Computed values

polar orthorhombic (Pca21) Hf0.5Zr0.5O2 with Mo on 12.5% of the cation sites and compensating vacancies on 6.25% of the cation sites, stress-free, one quasi-random Zr14Hf12Mo4O64 cell, single domain, axis 1 the long one and 3 along the polarization as counted from fluorite | DFT-LDA (remark: not checked against measurements) | piezoelectric constant e31 -3.51 C/m² | piezoelectric constant e32 -2.06 C/m² | piezoelectric constant e15 -0.48 C/m² | piezoelectric constant e24 0.52 C/m²
polar orthorhombic (Pca21) ZrO2 with Ca on 3.12% of the cation sites and compensating vacancies on 1.56% of the O sites, (001) film at -2% biaxial strain, one quasi-random Zr31CaO63 cell, single domain, axis 1 the long one and 3 along the polarization as counted from fluorite | DFT-LDA (remark: not checked against measurements) | piezoelectric constant e31 -0.07 C/m² | piezoelectric constant e32 -1.98 C/m² | piezoelectric constant e15 0.07 C/m² | piezoelectric constant e24 0.90 C/m²
polar o-Hf0.5Zr0.5O2 with 12.5% of the cations replaced by Sc and 3.12% of the O sites left vacant as compensation, (111) film with ε_xx = ε_yy = -2% in the film plane, one quasirandom Hf14Zr14Sc4O62 supercell, monodomain, index 1 for the long axis, index 3 for the polarization direction relative to fluorite | r²SCAN+rVV10 (remark: not checked against measurements; the polar phase is strongly distorted) | piezoelectric constant e31 1.59 C/m² | piezoelectric constant e32 -1.84 C/m² | piezoelectric constant e15 0.38 C/m² | piezoelectric constant e24 1.19 C/m²
polar o-ZrO2 with 6.25% of the cations replaced by Al and 1.56% of the O sites left vacant as compensation, (001) film with ε_xx = ε_yy = -3% in the film plane, one quasirandom Zr30Al2O63 supercell, monodomain, index 1 for the long axis, index 3 for the polarization direction relative to fluorite | r2SCAN meta-GGA (remark: not checked against measurements) | piezoelectric constant e31 -0.37 C/m² | piezoelectric constant e32 -1.89 C/m² | piezoelectric constant e15 -0.02 C/m² | piezoelectric constant e24 1.08 C/m²
wurtzite ZnO with Be on 50% of the cation sites, stress-free, one quasi-random Zn24Be24O48 cell, single domain | DFT-LDA (remark: not checked against measurements) | piezoelectric constant e31 -0.52 C/m² | piezoelectric constant e15 -0.35 C/m² | piezoelectric constant e31,f of a clamped film -0.86 C/m²